Calculated properties

r2SCAN meta-GGA run on amorphous InGaZnO₄ cooled from the melt at 3 K/ps, O atom (bonded to 1 In and 2 Ga; 3.25 Å from the defect) at an O vacancy (charge 0; the missing O was bonded to 2 In and 1 Zn; nearest metals Zn at 1.6 Å, In at 1.9 Å, In at 1.9 Å, Ga at 3.3 Å and Zn at 3.6 Å) (remark: such values missed their lab check; a learned potential made the glass) finished: electric quadrupole coupling constant C_Q of the O-17 nucleus = 5.04 MHz, EFG asymmetry parameter η = 0.56